Calculated properties

Crystal & Case & Functional & Remark & Vacuum level offset ΔE_vac (positive polar face minus negative polar face) [eV] \\
\hline
freestanding (101)-oriented ZrO2 thin film 8 cation layers thick, cut from the ferroelectric orthorhombic Pca2_1 phase & polar axis ∥ c, H2O adsorbed on both sides (3 per side per 37 Å² cell), the positive side losing 1 H⁺ per cell to the negative side & PBEsol on r2SCAN+rVV10 geometries & not checked against measurements; sensitive to the arrangement of H & -0.27 \\
a free-standing (011) film of 8 cation layers cut from polar orthorhombic (Pca21) HfO2 & polar axis c, with 4 H2O taken up on each face and 1 × (H⁺ taken off on the positive face and H⁺ added on the negative face) per 37 Å² cell & r2SCAN on r2SCAN+rVV10 geometries & not checked against measurements; some molecules are loosely bound and turn easily; sensitive to the arrangement of H & 1.58 \\
freestanding (011)-oriented Hf0.5Zr0.5O2 thin film 12 cation layers thick, cut from the ferroelectric orthorhombic Pca2_1 phase & c-axis polarization, alternating hafnium and zirconium planes, uptake of 3 H2O per face, negative face gaining 1 H⁺ from the positive face, both per 37 Å² cell & LDA on r2SCAN+rVV10 geometries & not checked against measurements; some molecules are loosely bound and turn easily; sensitive to the arrangement of H & -0.10 \\